First-principles data

compound & system & functional & QTAIM charge of a single Ge atom 4.2 Å away from the defect centre [e] & QTAIM charge of a single Ge atom 4.3 Å away from the defect centre [e] & QTAIM charge of a single Ge atom 4.4 Å away from the defect centre [e] & average Bader charge of 2 Ge atoms 4.5 Å from the defect center [e] & average Bader charge of 2 Ge atoms 5.9 Å from the defect center [e] \\
\hline
diamond-cubic Ge & defect pair of substitutional silicon and interstitial oxygen, at the experimental lattice parameters, charge state 0 & r²SCAN & 0.02 & 0.01 & -0.01 & 0.00 & -0.01 \\